{"formula": "RuAl(110) (clean surface)", "case": "surface Ru atom (bonded to 6 Al and 4 Ru, and to F of the adsorbate; level with the adsorbate-free surface's top heavy atom) beside adsorbed atomic F, θ = 1.00 nm⁻²", "xc": "PBEsol ΔSCF on r²SCAN+rVV10 geometries", "remark": "its lab check passed, but had no case like this", "ruthenium 3d5/2 core-electron binding energy shift (ΔCEBE) from the same level in the substrate [eV]": -0.12}